Computed values

## La4SbTe7 (P-4m2), (001)-oriented surface
RPBE results
Ead of H using RPBE: 0.91 eV